Computed values

DFT-PBE predicts that cubic AlCuNiTi [F-43m, no. 216] has an atomic volume of 13.2 Å3/atom. DFT-r2SCAN gives cubic Mn2MgH4 [Fd-3m, no. 227] an atomic volume of 8.2 Å3/atom.